Calculated properties

binary-encounter-Bethe (BEB) theory on G0W0 levels//ωB97X-D3(BJ) predicts that gaseous Rh(NH2)(chd) (name: amido(1,3-cyclohexadiene)rhodium) (remark: not checked against measurements) has a total ionization cross section at an incident electron energy of 50 eV of 25.3 Å², a total ionization cross section at an incident electron energy of 70 eV of 26.5 Å², a total ionization cross section at an incident electron energy of 100 eV of 25.7 Å², a total ionization cross section at an incident electron energy of 200 eV of 20.4 Å², a total ionization cross section at an incident electron energy of 500 eV of 12.0 Å² and a total ionization cross section at an incident electron energy of 1000 eV of 7.27 Å². binary-encounter-Bethe (BEB) theory on G0W0 levels//ωB97X-D3(BJ) predicts that gaseous GeBr (name: bromogermylidyne radical) (remark: not checked against measurements) has a total ionization cross section at an incident electron energy of 50 eV of 8.78 Å², a total ionization cross section at an incident electron energy of 70 eV of 8.55 Å², a total ionization cross section at an incident electron energy of 100 eV of 7.74 Å², a total ionization cross section at an incident electron energy of 200 eV of 5.55 Å², a total ionization cross section at an incident electron energy of 500 eV of 3.01 Å² and a total ionization cross section at an incident electron energy of 1000 eV of 1.77 Å².